Computed values

r²SCAN with HSE06 band edges gives Zr vacancy in HfZrO4 (P-4m2) a N_unpaired (q = -2) of 0.00 and a N_unpaired (q = -4) of 0.00.
r²SCAN+rVV10 with HSE06 band edges gives Zr incorporated on the La sublattice (Zr_La) in La₂CuGaSe₅ (Cmc2₁, #36) (at (0, 0.12, 0), Wyckoff 4a) (remark: further charges may be stable) a N_unpaired (q = +1) of 0.00 and a N_unpaired (q = 0) of 1.
r²SCAN with HSE06 band edges gives Ta incorporated on the Si sublattice (Ta_Si) in zinc-blende Ge₀.₅Si₀.₅ (F-43m, #216) (remark: further charges may be stable) a N_unpaired (q = 0) of 1 and a N_unpaired (q = -1) of 0.00.
r²SCAN+rVV10 with HSE06 band edges predicts that a S interstitial (Sᵢ) in ordered Mg₀.₂₅Cd₀.₇₅S (P-43m, #215) has a N_unpaired (q = +2) of 0.00, a N_unpaired (q = +1) of 1 and a N_unpaired (q = 0) of 0.00.
r²SCAN with HSE06 band edges predicts that N incorporated on the O sublattice (N_O) in ordered Ba₁.₅Sr₀.₅ZnWO₆ (R3m, #160) (Wyckoff site 9b, x = 0.17, y = 0.83, z = 0.08) has a N_unpaired (q = +3) of 0.00, a N_unpaired (q = +2) of 1, a N_unpaired (q = +1) of 0.00 and a N_unpaired (q = -1) of 0.00.
r²SCAN+rVV10 with HSE06 band edges predicts that a vacancy on the At sublattice (V_At) in Cs₂ZnAt₄ (P2₁/m, #11) (Wyck. 4f, x/a = 0.45, y/b = 0.51, z/c = 0.71) has a N_unpaired (q = +1) of 0.00, a N_unpaired (q = 0) of 1 and a N_unpaired (q = -1) of 0.00.
r²SCAN+rVV10 with HSE06 band edges predicts that La on Hg's site in Rb2Hg3S4 (Ibam) (site 8g at 0 0.34 0.25) has a N_unpaired (q = +1) of 0.00, a N_unpaired (q = 0) of 1 and a N_unpaired (q = -1) of 0.00.
r²SCAN with HSE06 band edges predicts that vanadium incorporated on the Hf sublattice in hafnium oxide (Pca2₁, #29) (remark: further charges may be stable) has a N_unpaired (q = +1) of 0.00, a N_unpaired (q = 0) of 1, a N_unpaired (q = -1) of 2 and a N_unpaired (q = -2) of 3.
r²SCAN with HSE06 band edges gives N incorporated on the O sublattice (N_O) in BaNiO₂ (Cmcm, #63) a N_unpaired (q = 0) of 1 and a N_unpaired (q = -1) of 0.00.
r²SCAN with HSE06 band edges gives Si vacancy in BaSi(PO4)2 (C2/m) (remark: further charges may be stable) a N_unpaired (q = -2) of 2, a N_unpaired (q = -3) of 1 and a N_unpaired (q = -4) of 0.00.
r²SCAN+rVV10 with HSE06 band edges gives N incorporated on the Te sublattice (N_Te) in ordered Mg₀.₇₅Hg₀.₂₅Te (P-43m, #215) a N_unpaired (q = +3) of 0.00, a N_unpaired (q = +1) of 0.00, a N_unpaired (q = 0) of 1 and a N_unpaired (q = -1) of 0.00.
r²SCAN with HSE06 band edges gives an Al-on-Hg antisite (Al_Hg) in defect chalcopyrite HgAl₂Se₄ (I-4, #82) (remark: further charges may be stable) a N_unpaired (q = +1) of 0.00 and a N_unpaired (q = 0) of 1.
r²SCAN with HSE06 band edges predicts that an Al-on-Ca antisite (Al_Ca) in Ca₃Al₂Si₃O₁₂ (Ia-3d, #230) has a N_unpaired (q = +1) of 0.00, a N_unpaired (q = 0) of 1 and a N_unpaired (q = -1) of 0.00.
r²SCAN with HSE06 band edges gives a Ca interstitial (Caᵢ) in calcium cyanamide (R-3m, #166) (remark: further charges may be stable) a N_unpaired (q = +2) of 0.00, a N_unpaired (q = +1) of 1 and a N_unpaired (q = 0) of 0.00.
r²SCAN with HSE06 band edges gives a N-on-Al antisite (N_Al) in ordered In₀.₅Al₀.₅N (Pna2₁, #33) a N_unpaired (q = +2) of 0.00, a N_unpaired (q = +1) of 1 and a N_unpaired (q = 0) of 0.00.
r²SCAN with HSE06 band edges predicts that Ga on Y's site in Y4Ga2O9 (P21/c) (site 4e at 0.27 0.1 0.8) (remark: further charges may be stable) has a N_unpaired (q = +1) of 1 and a N_unpaired (q = 0) of 0.00.
r²SCAN+rVV10 with HSE06 band edges gives a vacancy on the O sublattice (v_O) in αII-vanadyl phosphate (crystallographic site 2c, frac. coords. [0.25, 0.25, 0.75]) (remark: further charges may be stable) a N_unpaired (q = +2) of 0.00 and a N_unpaired (q = +1) of 1.
r²SCAN+rVV10 with HSE06 band edges gives an As-on-Se antisite (As_Se) in Ag₃AsSe₄ (Pmn2₁, #31) (at (0, 0.81, 0.05), Wyckoff 2a) (remark: further charges may be stable) a N_unpaired (q = 0) of 1 and a N_unpaired (q = -1) of 0.00.
r²SCAN with HSE06 band edges predicts that O vacancy in Bi4V2O11 (P-1) (site 2i at 0.44 0.81 0.14) (remark: further charges may be stable) has a N_unpaired (q = +2) of 0.00 and a N_unpaired (q = +1) of 1.
r²SCAN+rVV10 with HSE06 band edges predicts that N incorporated on the Te sublattice (N_Te) in AuAlTe₂ (P4₂/m, #84) has a N_unpaired (q = +1) of 0.00, a N_unpaired (q = 0) of 1 and a N_unpaired (q = -1) of 0.00.
r²SCAN with HSE06 band edges gives Zr on La's site in La2NBr2F (Ibam) (remark: further charges may be stable) a N_unpaired (q = +1) of 0.00 and a N_unpaired (q = 0) of 1.
r²SCAN+rVV10 with HSE06 band edges gives N on S's site in CdS (P63mc) (site 2b at 1/3 2/3 0.96) a N_unpaired (q = +3) of 0.00, a N_unpaired (q = +2) of 1, a N_unpaired (q = +1) of 0.00, a N_unpaired (q = 0) of 1 and a N_unpaired (q = -1) of 0.00.
r²SCAN with HSE06 band edges predicts that an Al-on-N antisite (Al_N) in ordered Sc₀.₁₂₅Al₀.₈₇₅N (Cm, #8) (Wyckoff site 4b, x = 0.03, y = 0.26, z = 0.18) (remark: further charges may be stable) has a N_unpaired (q = +4) of 0.00, a N_unpaired (q = +3) of 1, a N_unpaired (q = +2) of 0.00, a N_unpaired (q = +1) of 1, a N_unpaired (q = 0) of 0.00 and a N_unpaired (q = -1) of 1.
r²SCAN with HSE06 band edges gives W on Zn's site in Zn2WO4 (C2/c) (remark: further charges may be stable) a N_unpaired (q = +3) of 1, a N_unpaired (q = +2) of 2, a N_unpaired (q = +1) of 1, a N_unpaired (q = 0) of 0.00 and a N_unpaired (q = -3) of 1.